Simulation summary

At the DFT-r2SCAN level, CaAl2Si2 (10-11) [No. 164] shows a surface energy per unit area of 0.69 J/m2.
At the DFT-HSE06 level, LiAlS2 (lithium aluminum disulfide) [No. 122] shows a computed bandgap of 4.60 eV.